{"formula": "ilmenite-type O3TiZn", "case": "carriers: electrons", "xc": "DFT-HSE06", "HSE06 conduction-band effective mass in the light-mass direction [mₑ]": 2.53, "me* (HSE06, heaviest direction) [mₑ]": 5.16, "assured HSE06 electron DOS effective mass [mₑ]": 9.70, "Nv*K* (electrons, HSE06)": 7.8, "assured Fermi surface complexity factor for electrons from HSE06": 7.8, "minimum same-k energy spacing from the lowest conduction band to the next near the conduction band minimum in HSE06 [eV]": 0.11}
{"formula": "I2MgSb2", "sg": "R-3m, No. 166", "case": "carriers: electrons", "xc": "DFT-HSE06", "HSE06 conduction-band effective mass in the light-mass direction [mₑ]": 0.26, "me* (HSE06, heaviest direction) [mₑ]": 1.49, "assured HSE06 electron DOS effective mass [mₑ]": 2.06, "Nv*K* (electrons, HSE06)": 13.6, "assured Fermi surface complexity factor for electrons from HSE06": 13.6, "minimum same-k energy spacing from the lowest conduction band to the next near the conduction band minimum in HSE06 [eV]": 0.77}
{"formula": "ClISn", "sg": "Pnma, No. 62", "case": "carriers: electrons", "xc": "DFT-HSE06", "HSE06 conduction-band effective mass in the light-mass direction [mₑ]": 0.37, "me* (HSE06, heaviest direction) [mₑ]": 2.62, "assured HSE06 electron DOS effective mass [mₑ]": 2.46, "Nv*K* (electrons, HSE06)": 4.9, "assured Fermi surface complexity factor for electrons from HSE06": 4.9, "minimum same-k energy spacing from the lowest conduction band to the next near the conduction band minimum in HSE06 [eV]": 0.00}
{"formula": "AsInS3", "sg": "Pnma, No. 62", "case": "carriers: electrons", "xc": "DFT-HSE06", "HSE06 conduction-band effective mass in the light-mass direction [mₑ]": 0.17, "me* (HSE06, heaviest direction) [mₑ]": 1.79, "assured HSE06 electron DOS effective mass [mₑ]": 1.15, "Nv*K* (electrons, HSE06)": 4.4, "assured Fermi surface complexity factor for electrons from HSE06": 4.4, "minimum same-k energy spacing from the lowest conduction band to the next near the conduction band minimum in HSE06 [eV]": 0.05}
{"formula": "Ca4LiNaO2Sb2", "sg": "I4/mmm, No. 139", "case": "carriers: both", "xc": "DFT-HSE06", "HSE06 conduction-band effective mass in the light-mass direction [mₑ]": 0.10, "me* (HSE06, heaviest direction) [mₑ]": 0.39, "assured HSE06 electron DOS effective mass [mₑ]": 0.23, "Nv*K* (electrons, HSE06)": 1.2, "assured Fermi surface complexity factor for electrons from HSE06": 1.2, "minimum same-k energy spacing from the lowest conduction band to the next near the conduction band minimum in HSE06 [eV]": 1.29}
{"formula": "In2Se3", "sg": "Cmc21, No. 36", "case": "carriers: both", "xc": "DFT-HSE06", "HSE06 conduction-band effective mass in the light-mass direction [mₑ]": 0.20, "me* (HSE06, heaviest direction) [mₑ]": 0.44, "assured HSE06 electron DOS effective mass [mₑ]": 0.27, "Nv*K* (electrons, HSE06)": 1, "assured Fermi surface complexity factor for electrons from HSE06": 1, "minimum same-k energy spacing from the lowest conduction band to the next near the conduction band minimum in HSE06 [eV]": 0.56}
{"formula": "O6SrTa2", "sg": "P4/mmm, No. 123", "case": "carriers: electrons", "xc": "DFT-HSE06", "HSE06 conduction-band effective mass in the light-mass direction [mₑ]": 0.30, "me* (HSE06, heaviest direction) [mₑ]": 6.73, "assured HSE06 electron DOS effective mass [mₑ]": 0.76, "Nv*K* (electrons, HSE06)": 2.2, "assured Fermi surface complexity factor for electrons from HSE06": 2.2, "minimum same-k energy spacing from the lowest conduction band to the next near the conduction band minimum in HSE06 [eV]": 0.08}
{"formula": "bixbyite In2O3", "case": "carriers: electrons", "xc": "DFT-HSE06", "HSE06 conduction-band effective mass in the light-mass direction [mₑ]": 0.23, "me* (HSE06, heaviest direction) [mₑ]": 0.23, "conduction-band DOS effective mass from HSE06 [mₑ]": 0.22, "assured HSE06 electron DOS effective mass [mₑ]": 0.22, "Nv*K* (electrons, HSE06)": 1, "assured Fermi surface complexity factor for electrons from HSE06": 1}